DFT results

With r2SCAN, we obtain for substitutional C on an O site with added H near the amorphous Al2O3/amorphous InGa3Zn2O8 interface (1.0 Å into the amorphous InGa3Zn2O8 from interface 1) (remark: one site in one model; includes a wider rearrangement of the stack; an unsure charge correction; the passivant doesn't stay bonded at the defect; its depth differs with its charge; not checked against measurements) an Eb(H) referenced to H interstitial 5.5 Å inside a-InGa3Zn2O8, bound > 0, EF = EV of a-InGa3Zn2O8 of -0.03 eV, an energy to release H to an interstitial site 5.5 Å into amorphous InGa3Zn2O8, Fermi level at mid-gap of amorphous InGa3Zn2O8 of -0.03 eV and a H binding energy relative to interstitial H 5.5 Å into a-InGa3Zn2O8, positive if bound, EF at the CBM of a-InGa3Zn2O8 of -0.03 eV.